Calculated properties

## InTaO3 (C2/m), (010) surface, 8.3 Å film
LDA results
remark: doubtful: it includes the strain energy of another functional's geometry
E_surf: 1.10 J/m^2

## rhombohedral Ba2Au3 (R-3m), (10-11) face, thickness t = 12.2 Å
HSEsol results
remark: doubtful: it includes the strain energy of another functional's geometry
E_surf: 0.67 J/m^2

## orthorhombic BeCd4Te5 (Imm2), (1 0 0) face, thickness t = 4.4 Å
HSE06 results
E_surf: 0.18 J/m^2

## tetragonal Co3CuAl2 (P4mm), (1 1 0) face, thickness t = 7.9 Å
PET-OMat-S (machine-learned potential) results
E_surf: 1.79 J/m^2